Within HSE06 with spin-orbit coupling, HgZnSiTe$_{4}$ (I$\bar{4}$) is found to have a difference between the direct and fundamental band gaps (HSE06+SOC) of 0.00 eV and a decrease in the HSE06 bandgap on including SOC of 0.29 eV.